compound, system, theory, remark, "FS energy referenced to the separated reactants, neutral dangling bond and gas-phase NH3 [eV]"
a Si dangling bond (backed by three O) near the interface of SiO2 on Si(001) (model 3), "3.6 Å into the amorphous SiO2 from interface 2, total charge 0, reaction: Si• + NH3 → Si-NH2 + H", HSE, one path at one site in one model; the bonds that change differ from those named; the products have a lower arrangement; not checked against measurements, -0.05